Simulation summary

DFT-r2SCAN run on Na4ScSbO6 [C2, No. 5], calculated at 300 K finished: cubic forces at classical thermal displacements percent of harmonic = 17, four phonon percent of heat carrying phonons scattering = 14, tunnelling percent of conductivity = 6
r2SCAN+rVV10 run on CdSb2 [I4122, No. 98], calculated at 300 K finished: cubic forces at classical thermal displacements percent of harmonic = 20, four phonon percent of heat carrying phonons scattering = 14, tunnelling percent of conductivity = 5
DFT-r2SCAN run on magnesium diselenite [Pbcn, No. 60], calculated at 600 K finished: cubic forces at classical thermal displacements percent of harmonic = 22, four phonon percent of heat carrying phonons scattering = 21, tunnelling percent of conductivity = 32
r2SCAN+rVV10 run on CsSmCdTe3 [Cmcm, No. 63], calculated at 300 K finished: cubic forces at classical thermal displacements percent of harmonic = 22, four phonon percent of heat carrying phonons scattering = 14, tunnelling percent of conductivity = 8
DFT-r2SCAN run on HfCoAs [F-43m, No. 216], calculated at 300 K finished: cubic forces at classical thermal displacements percent of harmonic = 11, four phonon percent of heat carrying phonons scattering = 4, tunnelling percent of conductivity = 0.00
r2SCAN+U run on BaSm2NiO5 [Immm], at 300 K finished: cubic forces at classical thermal displacements percent of harmonic = 15, four phonon percent of heat carrying phonons scattering = 17, tunnelling percent of conductivity = 15
r2SCAN+rVV10 run on tantalum triselenide [P21/m, No. 11], calculated at 600 K finished: cubic forces at classical thermal displacements percent of harmonic = 20, four phonon percent of heat carrying phonons scattering = 6, tunnelling percent of conductivity = 5
DFT-r2SCAN run on X1-lutetium monosilicate, calculated at 300 K finished: cubic forces at classical thermal displacements percent of harmonic = 13, four phonon percent of heat carrying phonons scattering = 8, tunnelling percent of conductivity = 10
DFT-r2SCAN run on vanadium antimonate [I41md, No. 109], calculated at 300 K finished: cubic forces at classical thermal displacements percent of harmonic = 13, four phonon percent of heat carrying phonons scattering = 2, tunnelling percent of conductivity = 2
DFT-r2SCAN run on La5B4N9 [Pbcm, No. 57], calculated at 600 K finished: cubic forces at classical thermal displacements percent of harmonic = 19, four phonon percent of heat carrying phonons scattering = 20, tunnelling percent of conductivity = 43
DFT-r2SCAN run on PdInF6 [P-1, No. 2], calculated at 300 K finished: cubic forces at classical thermal displacements percent of harmonic = 21, four phonon percent of heat carrying phonons scattering = 12, tunnelling percent of conductivity = 6
DFT-r2SCAN run on BaTm2ZnO5 [Pnma], at 300 K finished: cubic forces at classical thermal displacements percent of harmonic = 14, four phonon percent of heat carrying phonons scattering = 5, tunnelling percent of conductivity = 12